First-principles data

We ran GGA-PBEsol on RbNbS<sub>3</sub> (Amm2, no. 38) and found that its ΔH<sub>f</sub> is -1.03 eV atom⁻¹.

When RbKS (P4<sub>2</sub>/mmc, no. 131) is calculated with r²SCAN (remark: without LO-TO splitting), the ω<sub>max</sub>(Γ) is 185 cm-1.

We ran MS-PBEl on Ti<sub>3</sub>Mo<sub>3</sub>Ge<sub>2</sub>Si (P-62m, no. 189) and found that its electronic DOS in a window of about ±0.2 eV centered on the Fermi energy is 0.802 states/eV per atom.

When CdTlP3O6 (R3) is calculated with GGA-PBEsol, the G<sub>VRH</sub> is 16.44 GPa, the VRH Young's modulus is 43.29 GPa, the second-order elastic constant C<sub>11</sub> is 54.10 GPa, the second-order elastic constant C<sub>12</sub> is 26.73 GPa and the second-order elastic constant C<sub>13</sub> is 26.89 GPa.

We ran HSE on Ge<sub>4</sub>S<sub>2</sub>SeTe (C2/m, no. 12) (remark: doubtful) and found that its CBM effective mass is 0.13 m_e.

When Cs<sub>4</sub>Sn<sub>3</sub>PbSb<sub>4</sub> (P3m1, no. 156) is calculated with HSE, the theoretical energy gap is 0.48 eV.

When ordered Al<sub>0.5</sub>Ga<sub>1.5</sub>S<sub>3</sub> (P1, no. 1) is calculated with HSE, the lowest optical phonon frequency at Γ (imaginary shown as negative) is 77.66 cm-1.

We ran LDA on PbTe<sub>3</sub> (P4/mmm, no. 123) (at the lattice parameters of SnTe<sub>3</sub>) (remark: doubtful: the k-mesh, or the interpolation on it, may be too coarse) and found that its electronic DOS in a window of about ±0.2 eV centered on the Fermi energy is 0.428 states/eV per atom and its mean Fermi velocity ⟨v<sub>F</sub>⟩ is 10.79 10⁵ m/s.